Calculated properties

Compound & Symmetry & System & Method & Remark & Result \\
\hline
CaZn$_{2}$Al$_{2}$ intermetallic & I4/mmm & (100) surface plane, 8.2 Å film & DFT (LDA) & doubtful & electronic density of states near the Fermi level (within about 0.2 eV) 0.464 states/eV per atom \\
MgPt$_{2}$In intermetallic & - & (100) slab, about 8 Å thick ({110} on the underlying tetragonal axes), with Al for the outermost In & DFT (r2SCAN) & - & electronic density of states near the Fermi level (within about 0.2 eV) 0.396 states/eV per atom \\
Y$_{2}$ZrCo$_{2}$ intermetallic & Immm & (100) surface plane, 5.6 Å film & DFT (r2SCAN) & - & electronic density of states near the Fermi level (within about 0.2 eV) 1.066 states/eV per atom \\
Y4PdCu2Zn & R-3m & (11-20) surface, 12.2 Å film & DFT (PBEsol) & - & electronic density of states near the Fermi level (within about 0.2 eV) 0.784 states/eV per atom \\
MgRuGa & - & (100) film, about 10 Å thick (on the ordered crystal's own axes), with Al for the outermost Ga & DFT (r2SCAN) & - & electronic density of states near the Fermi level (within about 0.2 eV) 0.499 states/eV per atom \\
CaPdBi & - & (100) film, about 11 Å thick (on the ordered crystal's own axes), with Sb for the outermost Bi & DFT (LDA) & - & electronic density of states near the Fermi level (within about 0.2 eV) 0.403 states/eV per atom \\
CoNi$_{4}$ intermetallic & R$\bar{3}$m & (10$\bar{1}$1) surface plane, 8.5 Å film & DFT (r2SCAN) & - & electronic density of states near the Fermi level (within about 0.2 eV) 1.044 states/eV per atom; spin polarization ratio near the Fermi energy -71.35 %; largest local magnetic moment (spin contribution) 2.026 μ_B \\
Ru2CoNiGe4 & Cm & - & DFT (r2SCAN) & - & electronic density of states near the Fermi level (within about 0.2 eV) 0.463 states/eV per atom \\
LaIr$_{2}$PdAl$_{4}$ intermetallic & R$\bar{3}$m & - & r2SCAN+SOC & - & electronic density of states near the Fermi level (within about 0.2 eV) 0.365 states/eV per atom \\
Ir$_{2}$Ni intermetallic & I4/mmm & (101) surface plane, 10.4 Å film & vdW-DF-cx & - & electronic density of states near the Fermi level (within about 0.2 eV) 1.404 states/eV per atom \\
Hf$_{5}$NbIn$_{2}$ intermetallic & I4/mmm & - & DFT (r2SCAN) & - & electronic density of states near the Fermi level (within about 0.2 eV) 0.729 states/eV per atom \\
Nb$_{5}$IrRh$_{4}$ intermetallic & P4/mmm & (110) surface plane, 4.0 Å film & DFT (r2SCAN) & doubtful & electronic density of states near the Fermi level (within about 0.2 eV) 1.065 states/eV per atom \\
La$_{5}$CS$_{4}$ & - & (110) slab, about 13 Å thick ({210} on the underlying cubic axes), with Ce for the outermost La & DFT (PBEsol) & - & electronic density of states near the Fermi level (within about 0.2 eV) 1.240 states/eV per atom; spin polarization ratio near the Fermi energy 63.16 %; largest local magnetic moment (spin contribution) 0.727 μ_B \\
strontium ruthenium rhodium silicide (SrRuRhSi$_{2}$) & I$\bar{4}$m2 & (100) surface plane, 6.2 Å film & DFT (r2SCAN) & - & electronic density of states near the Fermi level (within about 0.2 eV) 0.559 states/eV per atom \\
hafnium nickel phosphide (HfNiP) & P6$_{3}$/mmc & - & MS-PBEl & - & electronic density of states near the Fermi level (within about 0.2 eV) 0.497 states/eV per atom \\
NbV$_{4}$Fe$_{5}$ intermetallic & P4/mmm & - & MS1 & - & electronic density of states near the Fermi level (within about 0.2 eV) 0.825 states/eV per atom; spin polarization ratio near the Fermi energy 35.94 %; largest local magnetic moment (spin contribution) 1.368 μ_B \\
RhPd & - & (11-20) film, about 10 Å thick, with Au for the outermost Pd & hybrid DFT (HSE06) & - & electronic density of states near the Fermi level (within about 0.2 eV) 0.913 states/eV per atom \\
MgScGa intermetallic & P$\bar{6}$2m & (10$\bar{1}$0) surface plane, 12.0 Å film & SG4 & - & electronic density of states near the Fermi level (within about 0.2 eV) 0.710 states/eV per atom \\
Nb$_{2}$BAs(11$\bar{2}$0) surface & P6$_{3}$/mmc & 5.0 Å film & DFT (r2SCAN) & - & electronic density of states near the Fermi level (within about 0.2 eV) 0.398 states/eV per atom \\
Ru$_{3}$RhPt$_{2}$ intermetallic & P3m1 & (11$\bar{2}$0) surface plane, 4.1 Å film & r2SCAN+D3(BJ) & doubtful & electronic density of states near the Fermi level (within about 0.2 eV) 1.523 states/eV per atom \\
Sc4Ga2O & - & (100) film, about 8 Å thick (on the ordered crystal's own axes) & optB88-vdW & - & electronic density of states near the Fermi level (within about 0.2 eV) 0.811 states/eV per atom \\
TiWMoAl & F-43m & (110) surface, 8.8 Å film & SOGGA & - & electronic density of states near the Fermi level (within about 0.2 eV) 0.745 states/eV per atom \\
scandium hafnium nitride (Sc$_{4}$HfN$_{4}$) & R$\bar{3}$m & - & DFT (PBEsol) & - & electronic density of states near the Fermi level (within about 0.2 eV) 0.334 states/eV per atom; Voigt–Reuss–Hill shear modulus 102.3 GPa; Hill Young's modulus E$_{H}$ 254.0 GPa; C$_{11}$ 375.0 GPa; C$_{12}$ 86.22 GPa; C$_{13}$ 68.49 GPa \\
Ni$_{2}$AgIn$_{2}$ intermetallic & P3m1 & - & hybrid DFT (HSE06) & - & electronic density of states near the Fermi level (within about 0.2 eV) 0.420 states/eV per atom \\
lanthanum platinum phosphide (La$_{3}$Pt$_{3}$P$_{2}$) & Cmcm & (001) surface plane, 7.7 Å film & GAM & - & electronic density of states near the Fermi level (within about 0.2 eV) 0.749 states/eV per atom \\
TaSn intermetallic & - & (001) slab, about 11 Å thick, with Pb for the outermost Sn & DFT (LDA) & - & electronic density of states near the Fermi level (within about 0.2 eV) 0.460 states/eV per atom \\
AlB2-type USi$_{2}$(11$\bar{2}$0) surface & - & 6.0 Å film & PBEsol+SOC & - & electronic density of states near the Fermi level (within about 0.2 eV) 2.019 states/eV per atom \\
MoRh$_{2}$Zn intermetallic & P4/mmm & (110) surface plane, 7.9 Å film & r2SCAN+rVV10 & - & electronic density of states near the Fermi level (within about 0.2 eV) 0.718 states/eV per atom \\
ZrCd intermetallic & P4/nmm & - & WC+SOC & - & electronic density of states near the Fermi level (within about 0.2 eV) 0.735 states/eV per atom; average Fermi velocity 3.852 10⁵ m/s \\
Au2SnBi2 & P21/m & (010) surface, 8.6 Å film & r2SCAN+SOC & doubtful & electronic density of states near the Fermi level (within about 0.2 eV) 0.369 states/eV per atom \\
PtNi$_{2}$Sn$_{4}$ intermetallic & R$\bar{3}$m & - & DFT (r2SCAN) & - & electronic density of states near the Fermi level (within about 0.2 eV) 0.321 states/eV per atom \\
calcium cobalt nickel germanide (CaCoNiGe$_{2}$) & I$\bar{4}$m2 & (100) surface plane, 5.9 Å film & DFT (PBEsol) & - & electronic density of states near the Fermi level (within about 0.2 eV) 0.700 states/eV per atom; spin polarization ratio near the Fermi energy -1.29 %; largest local magnetic moment (spin contribution) 0.062 μ_B \\